DFT results

Ag2InBS4 (I-4) by r2SCAN (remark: signs depend on the cell's orientation) → purely electronic Pockels coefficient r51 3.05 pm/V, purely electronic Pockels coefficient r41 -1.36 pm/V, purely electronic Pockels coefficient r13 2.96 pm/V, purely electronic Pockels coefficient r63 -1.32 pm/V
Cu2B2Se3S (C2) by r2SCAN (remark: signs depend on the cell's orientation) → purely electronic Pockels coefficient r63 -0.51 pm/V, purely electronic Pockels coefficient r12 0.54 pm/V, purely electronic Pockels coefficient r61 0.50 pm/V, purely electronic Pockels coefficient r52 -0.52 pm/V, purely electronic Pockels coefficient r32 -0.50 pm/V, purely electronic Pockels coefficient r43 -0.50 pm/V
orthorhombic silicon phosphide by r2SCAN and r2SCAN+rVV10 (remark: signs depend on the cell's orientation) → purely electronic Pockels coefficient r42 0.23 pm/V, purely electronic Pockels coefficient r23 0.17 pm/V, purely electronic Pockels coefficient r51 0.18 pm/V, purely electronic Pockels coefficient r13 0.13 pm/V, purely electronic Pockels coefficient r33 -0.01 pm/V
Bi₂SSe₂ (R3m, No. 160) by r2SCAN and r2SCAN+rVV10 (remark: signs depend on the cell's orientation) → purely electronic Pockels coefficient r33 -1.52 pm/V, purely electronic Pockels coefficient r51 -1.47 pm/V, purely electronic Pockels coefficient r13 -0.88 pm/V, purely electronic Pockels coefficient r22 -1.46 pm/V